First-principles data

Q: What does r²SCAN+rVV10 give for TmCuMgS₃ (R3m)?
A: The bulk modulus is 76 GPa.

Q: What does r²SCAN+U give for Ag₄NiMnAl₂O₈ (P2/m)?
A: The bulk modulus is 164 GPa.